Simulation summary

* the reaction ZnCl2* → ZnCl* + Cl* on Ru(0001) precovered with 15.7 Zn per nm², 1.02 nm² cell: optB88-vdW//rev-vdW-DF2 (remark: this method puts whole depositions too far uphill) ΔrE for separately adsorbed species -0.10 eV
* a-Si2N2O (1.7 NH2 nm⁻², 3.4 OH nm⁻², 3.4 NH nm⁻²), etch step (*NH)2(*O)Si(OH) + H2O(g) → (*NH)(*O)Si(OH)2 + *NH2 (H2O breaking the Si-N back bond, with a neighbouring group of the surface as the proton's relay), at the Si that starts bonded to O at 1.62, O at 1.66, N at 1.70 and N at 1.73 Å, whose 1.73 Å bond breaks, 1.18 nm² cell: rev-vdW-DF2//r2SCAN+rVV10 (remark: not checked against measurements; its edge-sharing tetrahedra may be unusually reactive; one patch of a glass that a learned potential made; one site of one small amorphous model; the surface is metastable, as it has a lower form) energy of the product state with respect to the non-interacting reactants -0.66 eV
* OH-terminated amorphous Ta2O5 (4.7 OH/nm²), reaction O-H* + O-Ti(NMe2)3* → (O)2Ti(NMe2)2* + HNMe2 (later ligand exchange; following O-H* + Ti(NMe2)4 → O-Ti(NMe2)3* + HNMe2; the grafted Ti is bonded to two O and one OH of the surface), 1.27 nm² cell: r2SCAN+rVV10 (remark: not checked against measurements; one patch of a glass that a learned potential made) ΔE_rxn (separated products) -0.18 eV, ΔEr to the adsorbed product state, prior to desorption -0.43 eV, desorption energy E_des (gaseous product) 0.24 eV
* otherwise clean adatom-terminated Ge(111)(2×2), reaction Br* + H* → HBr(g) (recombinative desorption) at an adatom and the nearest rest atom (Ge-Br and Ge-H), 1.66 nm² cell: RPBE//r2SCAN+rVV10 (remark: not checked against measurements) ΔE_rxn (separated products) 1.15 eV
* vitreous GeSe, reaction Ge-Se + H2O → Ge-OH + H-Se of one molecule with one Ge-Se bond, at one 2.47 Å bond picked as typical, with the attacked Ge bonded to 2 Se and 2 Ge, and the leaving Se to 3 Ge at angles of 111° and 116° to the bond: r2SCAN+rVV10 (remark: this method missed its lab check on reaction energies; a learned potential made the glass) E(product) − E(empty glass) − E(free molecule) 1.00 eV
* *SiH2CH3 → *SiHCH3 + *H on the Si/Ti-terminated Ti5Si3(0001) facet: r2SCAN+rVV10//rev-vdW-DF2 (remark: not checked against measurements; run without spin, with rev-vdW-DF2's change with spin added; the program warned about an electronic state) ΔrE for separately adsorbed species -0.56 eV
* CH3CH2CHC* → CH3CHCHC* + H* on Rh(100): optB88-vdW//rev-vdW-DF2 (remark: not checked against measurements) ΔrE for separately adsorbed species -0.11 eV
* the reaction CH2NH2* → CH2NH* + H* on Al/Cu-terminated η2-CuAl(001) (axes b < c < a): rev-vdW-DF2 (remark: not checked against measurements) ΔrE for separately adsorbed species 0.21 eV
* reaction SiH3Cl* → SiH2Cl* + H* on Si-terminated MnP-type RhSi(011) (axes b < a < c) precovered with 4.4 CH2CHCH2 per nm², 1.58 nm² cell: RPBE//rev-vdW-DF2 (remark: not checked against measurements; an adsorbed state may be short-lived; the layer rearranges into a higher form than its reference, and a lower one may exist) ΔrE for separately adsorbed species 0.03 eV
* elementary step AlH(CH3)2(ads) + CuI(ads) → AlH(CH3)2I(ads) + Cu(ads) on θ-CuAl2(101) (Al/Cu termination): rev-vdW-DF2 (remark: this method puts whole depositions too far uphill; a bond is so stretched that an adsorbate may be little more than its pieces) ΔrE for separately adsorbed species -0.08 eV
* vitreous GeSe2, reaction Se-Se + H2 → Se-H + H-Se of one molecule with one Se-Se bond, at one 2.35 Å bond picked as typical, with the attacked Se bonded to 1 Se and 1 Ge, and the leaving Se to 1 Se and 1 Ge at an angle of 94° to the bond: r2SCAN+rVV10 (remark: this method missed its lab check on reaction energies; a learned potential made the glass) E(product) − E(empty glass) − E(free molecule) -0.12 eV
* surface dissociation step H2(ad) → 2 H(ad) on iridium(211) with a pre-existing oxygen coverage of 9.1 atoms per nm², 1.09 nm² cell: rev-vdW-DF2 (remark: not checked against measurements; a pose with a barely broken bond is lower; an adsorbed state may be short-lived; the layer rearranges into a lower form than its reference; the layer has a lower arrangement that the search missed; the search may have missed a lower arrangement of the layer) ΔrE for separately adsorbed species -0.73 eV
* Si2H6 decomposition (Si2H6* → 2 SiH3*) on Si-terminated (111) C54-TiSi2 predosed with 1.7 C6H6 per nm², 1.82 nm² cell: optB88-vdW//rev-vdW-DF2 (remark: not checked against measurements; an adsorbed state may be short-lived; it may split as it lands) ΔrE for separately adsorbed species -0.29 eV
* reaction SiBrI3* → SiI3* + Br* on Si-terminated ZrSi2(021) (axes c < a < b): optB88-vdW//rev-vdW-DF2 (remark: not checked against measurements; an adsorbed state has a lower form, perhaps behind a barrier) ΔrE for separately adsorbed species -1.62 eV
* the reaction AlCl2* → AlCl* + Cl* on Al-terminated NiAl(100): optB88-vdW//rev-vdW-DF2 (remark: this method puts whole depositions too far uphill) ΔrE for separately adsorbed species -0.57 eV
* (110) surface of MgF2, ligand transfer F* + AlCl(CH3)2 → Cl* + AlF(CH3)2, which hands Cl to a top Mg atom (originally bonded to 5 F), 1.58 nm² cell: ωB97M-V//r2SCAN+rVV10 (remark: not checked against measurements; the ligand ends on another atom) energy of reaction between the separated reactants and the separated products 0.10 eV
* reaction Ru(dmbd)(CO)3* → Ru(CO)3* + dmbd* on Al/Ru-terminated RuAl(110), dmbd: 2,3-dimethylbutadiene: RPBE//rev-vdW-DF2 (remark: this method puts whole depositions too far uphill) ΔrE for separately adsorbed species -1.23 eV
* surface-bound Si(CH3)3(N(C(CH3)(NCH3))(CH3)) splitting into surface-bound Me-amd and Si(CH3)3 on Ni(111), Me-amd: N,N'-dimethylacetamidinate: rev-vdW-DF2 (remark: not checked against measurements) ΔrE for separately adsorbed species -0.55 eV
* surface step ZrHCl3* + H* → ZrCl3* + H2* on the Al-terminated (110) surface of D0_23 ZrAl3: RPBE//rev-vdW-DF2 (remark: this method puts whole depositions too far uphill) ΔrE for separately adsorbed species 0.86 eV
* the reaction SiClI* → SiCl* + I* on Mo/Si-terminated tetragonal MoSi2(110): rev-vdW-DF2 (remark: not checked against measurements) ΔrE for separately adsorbed species -0.09 eV
* bare Cu2O(111), reaction TiCl4 → TiCl3* + Cl* (dissociative adsorption), 1.24 nm² cell: HSE06-D3(BJ)//r2SCAN+rVV10 (remark: not checked against measurements; other bonds change too) ΔE from reactants at infinite separation to product -3.05 eV
* clean (0001) face of beta-Si3N4, etch step F2(g) → 2 F (each on 1 Si) (F2 breaking its F-F bond), 1.50 nm² cell: HSE06-D3(BJ)//r2SCAN+rVV10 (remark: not checked against measurements; the surface is metastable, as it has a lower form) energy of the product state with respect to the non-interacting reactants -8.56 eV
* bare GaAs(110), etch step *GaCl2 + Cl2(g) → *GaCl2-Cl + Cl (on 1 As), where Cl is shared with Ga (Cl2 splitting its Cl-Cl bond; once the site has reacted with 2 Cl2), 1.35 nm² cell: RPBE//r2SCAN+rVV10 (remark: not checked against measurements) energy of the product state with respect to the non-interacting reactants -2.39 eV
* reaction acac* → CH3C(O)CHC(CH2)O* + H* on Al-terminated Ni2Al3(10-11), acac: acetylacetonate: r2SCAN+rVV10//rev-vdW-DF2 (remark: not checked against measurements) ΔrE for separately adsorbed species -0.73 eV